DFT results

| compound | space group | system | functional | result |
|---|---|---|---|---|
| cubic PbZr3 | Pm-3m | - | r2SCAN+rVV10 | magnetic moment 0.00 μB/atom |
| orthorhombic NbTaCa2O4F2 | Pma2 | temperature: 300 | HSE06 | lattice thermal conductivity along c at 300 K by the Boltzmann equation in HSE06 15.13 W/(m K) |